SiSn in Cm, +2% biaxial strain parallel to (100), zero out-of-plane strain by PET-OMAD-S (machine-learned potential) => E(ε) − E(0) 8.606 meV per atom, mean biaxial stress (tension positive) 2.463 GPa